At the PBEsol on HSE06 geometries level, Cr incorporated on the Ga sublattice (CrGa) in wurtzite gallium(III) nitride in P6$_{3}$mc (charge -1, spin 2, about C3v symmetry, nucleus: N with 3 Ga at 1.89 to 1.91 Å and 1 Cr at 2.10 Å, 2.1 Å from the atom with the most spin, mean of 3 alike) shows a ¹⁴N Fermi contact hyperfine constant of -0.02 MHz, a ¹⁴N anisotropic hyperfine constant b (A∥ = a + 2b) of -0.34 MHz, a ¹⁴N nuclear quadrupole coupling constant of -1.42 MHz and a net spin within the atom's Voronoi cell of 0.055 electrons.

According to r2SCAN on HSE06 geometries, Ti incorporated on the Al sublattice (TiAl) in wurtzite aluminum nitride (charge 0, spin 1/2, about Cs symmetry, nucleus: N with 3 Al at 1.87 to 1.88 Å and 1 Ti at 2.06 Å, 2.06 Å from the atom with the most spin) (remark: in a test radical the isotropic part was over 25% off the all-electron value) has a ¹⁴N Fermi contact hyperfine constant of -1.69 MHz and a ¹⁴N anisotropic hyperfine constant b (A∥ = a + 2b) of 1.18 MHz.

According to DFT-HSE06, Co incorporated on the Si sublattice (CoSi) in sinoite (disilicon dinitride oxide) (charge 0, spin 5/2, about C1 symmetry, nucleus: N with 2 Si at 1.72 Å and 1 Co at 1.81 Å, 1.81 Å from the atom with the most spin) has a ¹⁴N Fermi contact hyperfine constant of 8.42 MHz, a ¹⁴N anisotropic hyperfine constant b (A∥ = a + 2b) of -2.17 MHz, a ¹⁴N nuclear quadrupole coupling constant of -0.31 MHz, a nuclear quadrupole coupling asymmetry η of 0.84, a net spin within the atom's Voronoi cell of 0.451 electrons and a site-projected net spin of s character (PAW sphere) of 0.019 electrons.

At the r2SCAN on HSE06 geometries level, the N–N complex (NB–NB) in h-boron nitride in P6$_{3}$/mmc (at the measured lattice, charge -1, spin 1/2, about C1 symmetry, nucleus: N with 1 N at 1.40 Å and 1 B at 1.41 Å, 2.21 Å from the atom with the most spin) (remark: a lower, rearranged state exists; in a test radical the isotropic part was over 25% off the all-electron value) shows a ¹⁴N Fermi contact hyperfine constant of 52.6 MHz and a ¹⁴N anisotropic hyperfine constant b (A∥ = a + 2b) of 12.7 MHz.